CdInPSe (space group R3m, #160) was studied in LMBJ, where its harmonic average of the effective mass of holes over crystal directions equals 0.287 m_e. CaZn₂Se₃ (space group P3m1, #156) was studied in optB86b-vdW, where its harmonic average of the effective mass of holes over crystal directions equals 0.516 m_e. Within TASK, MgScNS (space group P4/mmm) is found to have a harmonic average of the effective mass of holes over crystal directions of 0.391 m_e. Within DFT-LDA, CuScAl4O8 (space group R3m) (remark: doubtful) is found to have a harmonic average of the effective mass of holes over crystal directions of 4.844 m_e. Within r2SCAN meta-GGA, MgLaNO (space group P4/mmm, #123) (remark: doubtful) is found to have a harmonic average of the effective mass of holes over crystal directions of 0.662 m_e. Within MGGAC, MgSnN₂ (magnesium tin nitride) (space group R3m, #160) (remark: doubtful: the gap is so narrow that the bands may be inverted) is found to have a harmonic average of the effective mass of holes over crystal directions of 0.295 m_e. Within vdW-DF3-opt2, Ga2Al2NP3 (space group C2) is found to have a harmonic average of the effective mass of holes over crystal directions of 0.299 m_e. CsLiZnO₂ (space group P3m1, #156) was studied in PBEsol+D3, where its harmonic average of the effective mass of holes over crystal directions equals 1.657 m_e. GaNbO₄ (gallium niobate) (space group I4₁md, #109) was studied in r2SCAN meta-GGA, where its harmonic average of the effective mass of holes over crystal directions equals 1.877 m_e. LiScAuAl (space group F-43m, #216) was studied in MGGAC, where its harmonic average of the effective mass of holes over crystal directions equals 0.377 m_e. ordered Ga₀.₈Al₀.₂P (space group I-4m2, #119) was studied in AM05, where its harmonic average of the effective mass of holes over crystal directions equals 0.239 m_e. Sn4GeTe5 (space group I4) was studied in SOGGA11, where its harmonic average of the effective mass of holes over crystal directions equals 0.081 m_e. CsAgCaH₄ (space group I4mm, #107) was studied in mTASK, where its harmonic average of the effective mass of holes over crystal directions equals 6.717 m_e. Sr2H3Br (space group P-3m1) was studied in r2SCAN meta-GGA, where its harmonic average of the effective mass of holes over crystal directions equals 0.358 m_e. CdAl₂GeSbAs₃ (space group Cm, #8) was studied in HSE06 hybrid DFT, where its harmonic average of the effective mass of holes over crystal directions equals 0.190 m_e. NaLaTi₂O₆ (sodium lanthanum titanate) (space group C2/m, #12) was studied in DFT (PBEsol), where its harmonic average of the effective mass of holes over crystal directions equals 2.299 m_e, its Hill-averaged shear modulus GH equals 36.33 GPa, its E_VRH equals 92.88 GPa, its νH equals 0.278 and its isotropic aggregate VP equals 5.633 km/s. Ba₂Cu₂STeSe (space group Cm, #8) was studied in DFT (PBEsol) (remark: doubtful), where its harmonic average of the effective mass of holes over crystal directions equals 0.515 m_e. Cs₂Se₂O₅ (space group P1, #1) was studied in DFT (PBEsol) (remark: doubtful), where its harmonic average of the effective mass of holes over crystal directions equals 6.322 m_e. SrAlGaS4 (space group I222) was studied in r2SCAN meta-GGA (remark: doubtful), where its harmonic average of the effective mass of holes over crystal directions equals 0.895 m_e. Within vdW-DF3-opt2, Al₅P₂As₂Sb (space group R3m, #160) is found to have a harmonic average of the effective mass of holes over crystal directions of 0.283 m_e. Within SCAN+rVV10, In₂SeBrCl₃ (space group Fmm2, #42) is found to have a harmonic average of the effective mass of holes over crystal directions of 0.431 m_e and an E_mix (ref. In₂SeCl₄ and In₂SeBr₄, both I4/mmm) of 1.266 meV/atom. GaAl₃P₃Sb (space group P3m1, #156) was studied in MS2, where its harmonic average of the effective mass of holes over crystal directions equals 0.296 m_e. GaBNP (space group P3m1, #156) (-2.4% biaxial strain parallel to (0001)) was studied in LAK, where its harmonic average of the effective mass of holes over crystal directions equals 0.391 m_e, its E(ε) − E(0) equals 19.53 meV/atom and its ⟨σ∥⟩ (tension positive) equals -10.76 GPa. Within r2SCAN meta-GGA, Rb4Br2IClF4 (space group Amm2) (remark: doubtful) is found to have a harmonic average of the effective mass of holes over crystal directions of 2.266 m_e.